Computed values

When the V_{B}–Be_{B} pair in hexagonal BN (at the measured lattice, charge -1, spin 1/2, about C1 symmetry, nucleus: N with 3 B at 1.43 to 1.45 Å, 2.36 Å from the atom with the most spin) is calculated with r2SCAN on HSE06 geometries (remark: in a test radical the isotropic part was over 25% off the all-electron value), the isotropic ¹⁴N hyperfine coupling a is 15.3 MHz and the axial ¹⁴N hyperfine coupling b (A∥ = a + 2b) is 2.98 MHz.
When the Zr_{Al}–Mg_{Al} pair in AlN (charge -1, spin 1/2, about Cs symmetry, nucleus: N with 3 Al at 1.86 to 1.87 Å and 1 Zr at 2.25 Å, 2.25 Å from the atom with the most spin) is calculated with PBEsol on HSE06 geometries, the isotropic ¹⁴N hyperfine coupling a is -3.06 MHz, the axial ¹⁴N hyperfine coupling b (A∥ = a + 2b) is 1.33 MHz, the quadrupole coupling eQVzz/h of ¹⁴N is 0.28 MHz and the net spin on the atom (in its Voronoi cell) is 0.052 electrons.
When the Mn_{Ga}–B_{Ga} pair in GaN (charge -1, spin 5/2, about C1 symmetry, nucleus: N with 3 Ga at 1.91 Å and 1 Mn at 2.08 Å, 2.08 Å from the atom with the most spin) is calculated with PBEsol on HSE06 geometries, the isotropic ¹⁴N hyperfine coupling a is 1.76 MHz, the axial ¹⁴N hyperfine coupling b (A∥ = a + 2b) is 0.41 MHz, the quadrupole coupling eQVzz/h of ¹⁴N is -1.38 MHz and the net spin on the atom (in its Voronoi cell) is 0.093 electrons.